With r2SCAN+rVV10, we obtain for the reaction [C4H9S]* + MoCl5 → Cl* + [C4H9S]MoCl4* at a full inhibitor layer of butanethiol (bound by BuSH → C4H9S* + ½ H2; 5.9 per nm²), less one molecule per cell, on bare Mo(110) surface (1.54 nm² supercell) (remark: not checked against measurements; other bonds change too; the separated products may be too high) a ΔEr for non-interacting reactants going to non-interacting products of 1.03 eV.